Calculated properties

H interstitial in an amorphous In-Ge mixed oxide (In:Ge = 5:1 by moles of metal)
functional: HSE06 (relaxed in HSE06)
remark: a learned potential made the glass; not checked against measurements
standard deviation over sites of the lowest single-hop barrier for proton transfer to another O, charge +1: 0.28 eV